Compound; Symmetry; Functional; Result
tetragonal SrBiSe2F; P4/nmm, no. 129; r2SCAN+rVV10; "free path beyond which half of the heat is carried at 300 K by the Boltzmann equation in r2SCAN 5.0 nm; mean lattice thermal conductivity with one isotope of each element at 300 K by the Boltzmann equation in r2SCAN 1.87 W/(m K); share of the heat-carrying phonons' scattering that is by four-phonon collisions at 300 K by the Boltzmann equation in r2SCAN 12.8 %; lattice thermal conductivity in its best direction at 300 K by the Boltzmann equation in r2SCAN 2.53 W/(m K)"
monoclinic Cu2CdSnSe3S; Cm, no. 8; r2SCAN+rVV10; "free path beyond which half of the heat is carried at 300 K by the Boltzmann equation in r2SCAN 186.5 nm; share of the heat-carrying phonons' scattering that is by four-phonon collisions at 300 K by the Boltzmann equation in r2SCAN 19.7 %"
tetragonal CuHg2GaTe4; I-42m, no. 121; r2SCAN+rVV10; "free path beyond which half of the heat is carried at 300 K by the Boltzmann equation in r2SCAN 11.8 nm; share of the heat-carrying phonons' scattering that is by four-phonon collisions at 300 K by the Boltzmann equation in r2SCAN 28.4 %"
orthorhombic HfAsTe; Immm, no. 71; r2SCAN; "free path beyond which half of the heat is carried at 300 K by the Boltzmann equation in r2SCAN 37.2 nm; share of the heat-carrying phonons' scattering that is by four-phonon collisions in r2SCAN at 300 K 7.04 %"
tetragonal Ca3Ga2Ge2SiO12; I4_1/acd, no. 142; r2SCAN; "free path beyond which half of the heat is carried at 300 K by the Boltzmann equation in r2SCAN 85.4 nm; share of the heat-carrying phonons' scattering that is by four-phonon collisions at 300 K by the Boltzmann equation in r2SCAN 3.9 %"
monoclinic VS3; P2_1/m, no. 11; r2SCAN+rVV10; "free path beyond which half of the heat is carried at 300 K by the Boltzmann equation in r2SCAN 27.9 nm; share of the heat-carrying phonons' scattering that is by four-phonon collisions at 300 K by the Boltzmann equation in r2SCAN 14.9 %"
tetragonal Sr2Sc2Ge2O; I4/mmm, no. 139; r2SCAN; "free path beyond which half of the heat is carried at 300 K by the Boltzmann equation in r2SCAN 35.8 nm; share of the heat-carrying phonons' scattering that is by four-phonon collisions at 300 K by the Boltzmann equation in r2SCAN 7.5 %"
hexagonal Mg2InN; P6_3/mmc, no. 194; r2SCAN; "free path beyond which half of the heat is carried at 300 K by the Boltzmann equation in r2SCAN 11.4 nm; share of the heat-carrying phonons' scattering that is by four-phonon collisions at 300 K by the Boltzmann equation in r2SCAN 12.2 %"
tetragonal PdTe; P4_2/mmc, no. 131; r2SCAN; "free path beyond which half of the heat is carried at 300 K by the Boltzmann equation in r2SCAN 45.9 nm; share of the heat-carrying phonons' scattering that is by four-phonon collisions at 300 K by the Boltzmann equation in r2SCAN 11.1 %"
monoclinic MgTi4O9; C2/m, no. 12; r2SCAN; "free path beyond which half of the heat is carried at 300 K by the Boltzmann equation in r2SCAN 5.8 nm; mean lattice thermal conductivity with one isotope of each element at 300 K by the Boltzmann equation in r2SCAN 3.45 W/(m K); share of the heat-carrying phonons' scattering that is by four-phonon collisions at 300 K by the Boltzmann equation in r2SCAN 11.1 %"
cubic CeRu4As12; Im-3, no. 204; r2SCAN; "free path beyond which half of the heat is carried at 300 K by the Boltzmann equation in r2SCAN 39.6 nm; share of the heat-carrying phonons' scattering that is by four-phonon collisions at 300 K by the Boltzmann equation in r2SCAN 5.9 %"
trigonal BiTiRuO6; P312, no. 149; r2SCAN; "free path beyond which half of the heat is carried at 300 K by the Boltzmann equation in r2SCAN 8.1 nm; share of the heat-carrying phonons' scattering that is by four-phonon collisions at 300 K by the Boltzmann equation in r2SCAN 14.0 %"
NbSe4; P-1; r2SCAN+rVV10; "free path beyond which half of the heat is carried at 300 K by the Boltzmann equation in r2SCAN 47.8 nm; share of the heat-carrying phonons' scattering that is by four-phonon collisions at 300 K by the Boltzmann equation in r2SCAN 9.2 %"
orthorhombic ScTe2; Immm, no. 71; r2SCAN+rVV10; "free path beyond which half of the heat is carried at 300 K by the Boltzmann equation in r2SCAN 21.1 nm; share of the heat-carrying phonons' scattering that is by four-phonon collisions at 300 K by the Boltzmann equation in r2SCAN 5.5 %"
orthorhombic CuPdS2; Pmna, no. 53; r2SCAN; "free path beyond which half of the heat is carried at 300 K by the Boltzmann equation in r2SCAN 72.5 nm; share of the heat-carrying phonons' scattering that is by four-phonon collisions at 300 K by the Boltzmann equation in r2SCAN 10.9 %"
monoclinic CrP2O7; P2_1, no. 4; r2SCAN; "free path beyond which half of the heat is carried at 300 K by the Boltzmann equation in r2SCAN 19.8 nm; share of the heat-carrying phonons' scattering that is by four-phonon collisions at 300 K by the Boltzmann equation in r2SCAN 18.9 %; rise in the lattice thermal conductivity in r2SCAN at 300 K with one isotope of each element 0.1 %"